Calculated properties

formula	symmetry	case	method	remark	result
quartz (silica)	P3_221, no. 154	pair made of Ge replacing Si and H in an interstitial position (Ge_Si–H_i), charge 0, spin 1/2, about C1 symmetry, nucleus: O with 1 Si at 1.62 Å and 1 Ge at 1.76 Å, 1.76 Å from the atom with the most spin	r2SCAN on HSE06 geometries	this charge is never the stable one	C_Q(¹⁷O) -5.34 MHz; ∫(ρ↑ − ρ↓) dV over the atom's Voronoi cell 0.122 electrons
monoclinic HfO2	P21/c	interstitial Ru, charge +1, spin 1/2, about Ci symmetry, nucleus: O with 4 Hf at 2.13 to 2.28 Å, 3.37 Å from the atom with the most spin, mean of 2 alike	r2SCAN on HSE06 geometries	-	C_Q(¹⁷O) -0.68 MHz; ∫(ρ↑ − ρ↓) dV over the atom's Voronoi cell 0.004 electrons
theta-Al2O3	C2/m	vacancy of Al, charge +2, spin 3/2, on the Al site with 4 O at a mean 1.77 Å, about C1 symmetry, nucleus: O with 1 O at 1.32 Å and 1 Al at 2.16 Å, 6.36 Å from the atom with the most spin	r2SCAN on HSE06 geometries	a lower, rearranged state exists; the state is in doubt; the ground state is unsure	C_Q(¹⁷O) 16.5 MHz; ∫(ρ↑ − ρ↓) dV over the atom's Voronoi cell 0.594 electrons
IGZO (InGaZnO4)	P2/m, no. 10	pair made of a Ga antisite on the Zn site and N replacing O (Ga_Zn–N_O), Ga and Zn ordered in rows, charge +1, spin 1/2, on the O site with 2 Ga and 2 Zn at a mean 2.03 Å, about Cs symmetry, nucleus: O with 2 Ga at 1.89 to 2.17 Å and 2 Zn at 1.96 to 1.99 Å, 2.79 Å from the atom with the most spin, mean of 2 alike	DFT-HSE06	the sign means little, as η is near 1	C_Q(¹⁷O) 2.53 MHz; EFG asymmetry parameter η 0.97